PBEsol gives a 2D form of AlIn₄GaS₆ (with the lattice vectors of AlIn₄GaSe₆) (remark: doubtful) an EA of 4.94 eV.
LDA predicts that a 2D form of In₃GaSe₃S (strained +2.4% along both in-plane axes) has an EA of 4.82 eV.
HSE06@PBE gives a sheet of BiSbTe3 (+1.5% biaxial strain in its plane) an EA of 4.33 eV.
MS2 predicts that a 2D form of antimony(III) selenide (Sb₂Se₃) (strained -2% along both in-plane axes) has an EA of 4.27 eV.
PBE predicts that a sheet of Ti2Se3S3 (remark: doubtful) has an EA of 5.15 eV.
HSE03 predicts that a 2D form of Sb₆STe₈ (strained +2.4% along both in-plane axes) has an EA of 4.61 eV.
PBEsol predicts that a 2D form of CdTiCl₆ has an EA of 5.74 eV.
HSE06 predicts that a 2D form of cobalt dichloride (CoCl₂) (strained +3.6% along both in-plane axes) has an EA of 4.10 eV.